{"formula": "MgRh2Al2", "sg": "P4/mbm", "xc": "r²SCAN", "mean Bader charge (Mg) [e]": 1.58, "mean Bader charge (Rh) [e]": -2.56, "mean Bader charge (Al) [e]": 1.76}
{"formula": "barium tin antimonide (Ba₂Sn₃Sb₆)", "sg": "Pnma", "xc": "r²SCAN+rVV10", "volume [Å³ per atom]": 33.6}
{"formula": "intermetallic Ca₃Cd₂Tl", "sg": "Cmmm", "xc": "r²SCAN", "energy of formation [eV per atom]": -0.43}
{"formula": "intermetallic Sr₄Rh", "sg": "Cmce", "xc": "r²SCAN+rVV10", "bulk modulus [GPa]": 16}
{"formula": "lanthanum cobalt titanium oxide (La₂CoTi₃O₁₀)", "sg": "I4̄m2", "xc": "r²SCAN+U shifted to the HSE06 gap", "refractive index at 589 nm (across c)": 2.27, "refractive index at 589 nm (along c)": 2.29}
{"formula": "ZrTiSn", "sg": "P4/nmm", "xc": "r²SCAN", "states at Fermi level with spin-orbit coupling [per eV per atom]": 0.54}
{"formula": "Ba₂NiPo₃O₁₂", "sg": "R3̄m", "xc": "r²SCAN", "computed band gap [eV]": 0.00}
{"formula": "Sr3Ni6As4P2", "sg": "Immm", "xc": "r²SCAN", "reflectance (450 nm) [%]": 35, "reflectance (550 nm) [%]": 45, "reflectance (633 nm) [%]": 51, "reflectance (650 nm) [%]": 52}
{"formula": "intermetallic Ba₂AgGa₄Al₃", "sg": "P4̄m2", "xc": "r²SCAN", "nearest neighbours (Ga–Al) [Å]": 2.67, "nearest neighbours (Ag–Ga) [Å]": 2.69, "nearest neighbours (Ba–Al) [Å]": 3.48}
{"formula": "Ca2In", "sg": "Pnma", "xc": "r²SCAN", "computed band gap [eV]": 0.00}
{"formula": "Sc8As3Se4S", "sg": "R-3m", "xc": "r²SCAN", "volume [Å³ per atom]": 20.1}
{"formula": "ferric tellurite", "sg": "Pnma", "xc": "r²SCAN+U", "gap slope with pressure [meV/GPa]": 1.5, "computed gap slope with log volume [eV]": -0.07, "computed least direct gap slope with log volume [eV]": 0.06, "log moment slope with log volume": 0.00, "hydrostatic bulk modulus [GPa]": 44.8}
{"formula": "strontium copper arsenide (SrCu₆As₂)", "sg": "P4/mmm", "xc": "r²SCAN", "shear modulus [GPa]": 28.7, "Young's modulus [GPa]": 76.9, "Poisson ratio": 0.34, "density [g/cm³]": 7.14, "hydrostatic bulk modulus [GPa]": 79.3, "universal anisotropy index": 3.0}
{"formula": "C4H3NO4S4", "sg": "P21/c", "xc": "r²SCAN + spin-orbit coupling", "valence spin splitting [meV]": 0.00, "valence spin splitting coefficient α [eV Å]": 0.00, "conduction spin splitting [meV]": 0.00, "conduction spin splitting coefficient α [eV Å]": 0.00}
{"formula": "potassium neptunium tin bromide (KNpSnBr₆)", "sg": "P3̄1c", "xc": "r²SCAN+U", "field gradient Vzz (K) [×10²¹ V/m²]": 0.069, "field gradient's asymmetry (K)": 0.00, "quadrupole coupling size (K) [MHz]": 0.101, "highest NQR line (K) [MHz]": 0.051, "field gradient Vzz (Sn) [×10²¹ V/m²]": 0.161, "field gradient's asymmetry (Sn)": 0.00}
{"formula": "Co10SnB3", "sg": "Fm-3m", "case": "119Sn Mössbauer spectrum", "xc": "r²SCAN", "isomer shift against CaSnO3 or SnO2 (Sn) [mm/s]": 1.24, "quadrupole splitting (Sn) [mm/s]": 0.00}